First-principles data

According to HISS+SOC, the (0 1 0) monoclinic Pb3SnSe4 surface in No. 12 (10.7 Å thick layer) (remark: doubtful: the gap is so narrow that the bands may be crossed or inverted) has a theoretical E_g (direct) of 0.047 eV.